PBE predicts that the (11-20) surface of hexagonal WO3 in P6/mmm (12.3 Å film) (remark: doubtful: it includes the strain energy of another functional's geometry) has a surface energy of 1.25 J/m².